Simulation summary

According to r²SCAN, CdZn₂S₃ (100) (#44) (thickness t = 3.9 Å) has a valence band maximum below the vacuum level of 6.28 eV.

At the HISS level, Mn₃Cu₄Ge₂ (101̄0) (#189) (thickness t = 17.9 Å) shows an electronic density of states near the Fermi level (within about 0.2 eV) of 0.252 states/eV per atom, a spin polarisation in the vicinity of the Fermi level of -22.80 % and a largest single-site spin moment (m_max) of 4.399 μ_B.

At the r²SCAN level, Cr₄AlGeC₂ (#187) shows an electronic density of states near the Fermi level (within about 0.2 eV) of 0.833 states/eV per atom.

At the PBEsol level, IrCoNiAl₃ (#38) shows an electronic density of states near the Fermi level (within about 0.4 eV) of 0.485 states/eV per atom, a spin polarisation in the vicinity of the Fermi level of 1.25 % and a largest single-site spin moment (m_max) of 0.291 μ_B.

According to r²SCAN, a neutral Pd vacancy (site 3 of 3) in Pt4Pd5In4 (P-1) (26-atom cell) has a mean outward relaxation of the nearest neighbours around the defect of -0.030 Å and a maximum host-atom displacement of 0.099 Å.

According to PET-OMat-S (machine-learned potential), CoCuSn₂ (#187) has a ΔHf of -0.02 eV per atom.

According to AM05, a neutral vacant Si site (next to 3 Ru and 6 Zr) in ZrRuSi (#9) (vs. pure elements, 36 atoms/cell) (remark: doubtful: it includes the strain energy of another functional's geometry) has a formation energy E_f of 4.26 eV.

According to HSE06, Y₅PdAl₄ (110) (#123) (thickness t = 7.5 Å) has a calculated Eg of 0.00 eV.

According to HSE06+D3, a sheet of GaAlSe3 (Cmc21) (3 layers) has an EA of 3.82 eV.

According to PBEsol, a neutral Ga-on-Al antisite defect in InGaAl₂P₄ (#121) (vs. pure elements, 40 atoms/cell) has a formation energy E_f of 0.37 eV.

According to PBEsol, B1 tantalum(IV) carbide (001) (thickness t = 8.9 Å) has a calculated Eg of 0.00 eV.

According to HSE06, WMo₆ (#139) (remark: doubtful: it includes the strain energy of another functional's geometry) has a ΔHf of 0.00 eV per atom.